First-principles data

When the reaction O-H* + Sn(NMe2)4 → O-Sn(NMe2)3* + HNMe2 (first ligand exchange) on anatase TiO<sub>2</sub>(001) with a terminal hydroxyl coverage of 4.7 OH/nm² (lateral cell area of 1.28 nm²) is calculated with r²SCAN+rVV10 (remark: the saddle covers only a later part of the step), the d(H–N) at the TS (bond formed) is 1.03 Å, the d(Sn–O) at the TS (bond formed) is 3.26 Å, the TS bond length of the O–H bond that is cleaved is 1.81 Å, the TS bond length of the Sn–N bond that is cleaved is 2.20 Å and the lower bound on the imaginary mode frequency at the first-order saddle point is 353 cm^-1.

When H-decorated C_Si near the (001) Si–HfO<sub>2</sub> interface (3.2 Å deep in Si, interface 1, top HfO<sub>2</sub>/Si(001) interface) is calculated with hybrid DFT (HSE06) (remark: one site in one model; the passivant doesn't stay bonded at the defect; its depth differs with its charge; not checked against measurements), the reaction energy ΔE for passivation with a reservoir of H<sub>2</sub> molecules (Fermi level in the middle of the silicon band gap, negative when exothermic) is -0.58 eV.

We ran r²SCAN on r²SCAN+rVV10 geometries on HfS2 (P-3m1) with Re on 2.08% of the Hf sites (3.1×10²⁰ cm⁻³) (bulk layered crystal, periodic array of neutral dopants, at the undoped r2SCAN+rVV10 lattice, no spin-orbit coupling) (remark: not checked against measurements) and found that its mean energy of the minority-spin Re d level in the conduction band relative to the VBM is 1.39 eV, its onset of the minority-spin Re d-derived conduction-band states above the VBM is 1.23 eV, its minority-spin Re d CB-resonance top, E − E<sub>VBM</sub> is 1.47 eV, its occupancy of the minority-spin Re d level in the conduction band is 0.0 % and its fraction on the rhenium atom of the minority-spin Re d level in the conduction band is 47 %.

When cubic NbN (niobium nitride) (Fm-3m, #225) (hydrostatic tensile loading) is calculated with DFT (r2SCAN) (remark: in r2SCAN the structure is unstable, or nearly so, even before it's strained), the negative pressure −P at an average linear strain of 12% is 51.5 GPa, the negative pressure −P at an average linear strain of 14% is 52.7 GPa, the negative pressure −P at an average linear strain of 16% is 53.0 GPa, the negative pressure −P at an average linear strain of 18% is 52.6 GPa and the negative pressure −P at an average linear strain of 20% is 51.6 GPa.

When a Ga atom (bonded to 5 O; 3.90 Å from the defect) at an O vacancy holding one H (charge +1; as H on metal; the missing O was bonded to 2 Ga and 1 Zn; nearest metals Zn at 1.9 Å, Ga at 2.0 Å, Ga at 2.4 Å, Zn at 3.2 Å and Ga at 3.3 Å) in amorphous Ga-Zn oxide (Ga:Zn = 1:2) is calculated with DFT (r2SCAN) (remark: not checked against measurements; a learned potential made the glass; without the cell's charged background, about 0.2 eV higher per unit of positive charge; with the core hole its sign may differ), the initial-state Ga 1s core-level binding energy shift relative to the Ga average in the defect-free film is 0.46 eV and the Ga 1s binding energy shift in the initial-state approximation, relative to the same atom without the defect is 0.54 eV.

When the reaction NbI<sub>5</sub>(g) + SiH<sub>2</sub>Cl<sub>2</sub>(g) → Nb(SiHCl<sub>2</sub>)I<sub>4</sub>(g) + HI(g) is calculated with ωB97X-D3(BJ) (remark: an atom bridges the metal and another atom in the product), the r(Nb–Si) for the bond formed in the first product is 2.55 Å, the Nb–Si Mayer bond order in the first product (new bond) is 0.91 and the first product's Hirshfeld charge on niobium is 0.39 e.

When P substituting for Al at the coincidence interface of RuAl(110) with Ta-terminated WC-type TaN(0001) (one solute atom per 1.51 nm², matched at 6:10 surface cells, rotated by 24.7°, TaN strained by 1.6% and -0.5%) is calculated with RPBE (remark: the same calculation in r2SCAN missed its lab check; an idealized interface, with no sites tried inside the TaN; the conductor would break within itself first), the solute-induced change in the work of separation per solute atom in the Rice-Wang model, solute on the TaN side after fracture (negative = embrittling) is 1.25 eV.

We ran PBE0-D3(BJ)/SMD//B3LYP-D4 on the reaction of Si(OSiH<sub>3</sub>)<sub>3</sub>–OSiH<sub>3</sub> (model compound for SiO<sub>2</sub>) with H<sub>3</sub>PO<sub>4</sub> and the H<sub>3</sub>O⁺ ion that cleaves the Si–O linkage in water (associative mechanism, not the lowest pathway located, 3 additional explicit waters, preformed etchant complex at 1 mol/L) (remark: this method missed its lab check) and found that its free energy of activation ΔG<sub>act</sub> (25 °C, max. rise from reactants or any prior minimum) is 83.1 kJ mol⁻¹.

When Zn on Si's site in 3C-SiC (F-43m) (3C polytype, charge -1, spin 1/2, about C3v symmetry, nucleus: C with 3 Si at 1.82 to 1.84 Å and 1 Zn at 2.01 Å, 3.36 Å from the atom with the most spin, mean of 3 alike) is calculated with hybrid DFT (HSE06), the A(¹³C) principal value (smallest in magnitude) is 0.10 MHz, the A(¹³C) principal value (second largest in magnitude) is 0.30 MHz, the largest-magnitude principal value of the ¹³C hyperfine tensor is 15.3 MHz and the core-polarization contribution to the ¹³C isotropic hyperfine coupling constant is -5.41 MHz.

When substitutional carbon on the oxygen site in B4 zinc oxide (μ<sub>tot</sub>(q = 0) = 2 μB, μ<sub>tot</sub>(q = -1) = 1 μB) is calculated with DFT (r2SCAN) (remark: the carrier changes its orbital on the way; one charge would lose its carrier to a band; from an extrapolated curve; such barriers missed their lab check, and real ones can be far lower), the classical barrier for hole capture at charge state -1 (configuration-coordinate diagram) is 0.23 eV.

We ran DFT (r2SCAN) on Ga-site Ti at an a+c mixed threading dislocation (TMD) in hexagonal GaN (gallium nitride) (P6<sub>3</sub>mc, #186) (1/3⟨11-23⟩(1-100) slip system, dislocation line along [0001], lowest-energy core configuration found, 1 defect per 10.4 Å of dislocation length) (remark: this method missed its lab check in Si; may not be converged with the cell's size; the clean core glided as it trapped holes) and found that its binding energy to the dislocation (positive = attractive) at a Fermi level 0.5 eV above the VBM is 0.93 eV and its binding energy to the dislocation (positive = attractive) at a Fermi level 1.99 eV above the VBM is 1.30 eV.

We ran transition-state theory on r²SCAN+rVV10 on the etch step *Al + *OH + HI(g) → *Al-I + H2O(g) (HI turning OH into H2O) on α-Al<sub>2</sub>O<sub>3</sub>(0001) covered by 5.1 terminal OH and 5.1 bridging OH groups per nm² (1.37 nm² slab model) (remark: not checked against measurements; a higher saddle may lie on the way; the products lie above the transition state; the saddle covers only a later part of the step; the saddle may be that of another motion) and found that its log10(k/s⁻¹) for barrier crossing from the start of the reaction path at 25 °C is 11.6, its log10(k/s⁻¹) for barrier crossing from the start of the reaction path at 250 °C is 11.8 and its log10(k/s⁻¹) for barrier crossing from the start of the reaction path at 600 °C is 12.0.